r²SCAN gives Be31ZnO32 (P3m1, no. 156) a density of 3.18 g/cm³, an energy above competing phases of 14 meV/atom and a cohesive energy of 6.21 eV/atom.

r2SCAN+U predicts that MoIn3F6 (Fm-3m, no. 225) has a density of 4.80 g/cm³ and an energy above competing phases of 147 meV/atom.

r²SCAN gives Al2NiSc (P4/mmm, no. 123) a density of 4.28 g/cm³, a cohesive energy of 4.52 eV/atom and a states at Fermi level of 0.54 per eV per atom.

r²SCAN predicts that Ga2ZnNi3 (P6/mmm, no. 191) has a density of 7.60 g/cm³, an energy above competing phases of 63 meV/atom, a cohesive energy of 3.80 eV/atom and a states at Fermi level of 0.37 per eV per atom.

r2SCAN+rVV10 gives InGa2Se4 (Cc) a density of 5.02 g/cm³, an energy above competing phases of 29 meV/atom and a cohesive energy of 3.44 eV/atom.

r²SCAN predicts that CuLi2H3 (Immm, no. 71) has a density of 2.68 g/cm³, an energy above competing phases of 124 meV/atom, a cohesive energy of 2.53 eV/atom and a states at Fermi level of 0.12 per eV per atom.

r2SCAN+rVV10 predicts that K6Hf2ZrTe6Cl3 (P-31m) has a density of 4.71 g/cm³, an energy above competing phases of 32 meV/atom, a cohesive energy of 3.92 eV/atom and a states at Fermi level of 0.24 per eV per atom.

r²SCAN predicts that SmEr9Bi2Pt2Sn7Ge3O42 (P-3m1) has a density of 8.62 g/cm³ and an energy above competing phases of 25 meV/atom.